Calculated properties

| crystal | system | theory | remark | overall free-energy barrier ΔG‡ (25 °C, largest climb from the reactants or any earlier minimum) [kJ/mol] | common logarithm of the transition-state theory (TST) rate per bond per second in 1 molar etchant at 25 °C |
|---|---|---|---|---|---|
| the aqueous cleavage of the Sn-O bond of Sn(OH)3-OIn(OH)2(H2O) (a cluster model of an oxide of In, Ga, Zn or Sn, such as IGZO or ITO) by H3PO4 | 3 further explicit waters, etchant at 1 mol/L, a path on which the metal first binds the new group | r²SCAN-D4/SMD//B3LYP-D4 | this method missed its lab check; the metal has fewer neighbors than in many solids, so may react far more easily than its film; the metal may hold too few waters; ωB97M-V's barriers on metals are below measured ones; forms with a further bridge, which can be much lower, were left out | 68.2 | 0.8 |
| aqueous Si–Ge scission in a SiH₂(GeH₃)-GeH₃ cluster used to model SiGe (H2O as the attacking species, ethylenediamine as the promoter) | 3 additional explicit water molecules, 1 M etchant, associative mechanism | LC-ωPBE-D3(BJ)/SMD//B3LYP-D4 | this method missed its lab check; ωB97M-V's barriers for Ge and SiGe are far above those from measured etch rates | 73.6 | -0.1 |